DFT results

We ran HISS on monoclinic Ir14PtAl3 (Pm) (pair in the far arrangement) (remark: doubtful: it includes the strain energy of another functional's geometry) and found that its interaction energy of the pair (negative for attraction) is 0.136 eV.
We ran HSE06 hybrid DFT on triclinic Ga7HgP4As4 (P1) (pair in the far arrangement) (remark: doubtful: it includes the strain energy of another functional's geometry) and found that its interaction energy of the pair (negative for attraction) is -1.594 eV.
When rhombohedral Hg2Sb12Se7Te14 (R3) (pair in the far arrangement) is calculated with rVV10 (remark: doubtful), the interaction energy of the pair (negative for attraction) is -0.008 eV.
We ran DFT (PBEsol) on Sn2Si6C2Ge5P (P1) (close pair) (remark: doubtful) and found that its interaction energy of the pair (negative for attraction) is 0.019 eV.
When Pd8Al7Ir (P1) (middle pair) is calculated with r2SCAN meta-GGA (remark: doubtful: the cell, or its vacuum, may be too small for this result), the interaction energy of the pair (negative for attraction) is -0.408 eV.
When triclinic Cs6Pt3CP5 (P1) (dopants close together) is calculated with PET-OMat-S (machine-learned potential), the interaction energy of the pair (negative for attraction) is -1.973 eV.
When orthorhombic Ti4MoRh11 (Ama2) (pair in the far arrangement) is calculated with DFT-LDA (remark: doubtful: it includes the strain energy of another functional's geometry), the interaction energy of the pair (negative for attraction) is 0.145 eV.
When triclinic In4Al4S7I (P1) (pair arrangement: intermediate) is calculated with r2SCAN meta-GGA (remark: doubtful: it includes the strain energy of another functional's geometry), the interaction energy of the pair (negative for attraction) is 0.453 eV.